ordered Ga$_{0.5}$Al$_{0.5}$N(11-20) in P3m1, thickness t = 4.8 Å by HSE06@PBE => calculated smallest direct gap 2.706 eV
Bi$_{2}$Sb$_{2}$SeTe$_{5}$ in C2/m, nanosheet, number of layers: 2 by HSE06@PBE => calculated smallest direct gap 0.782 eV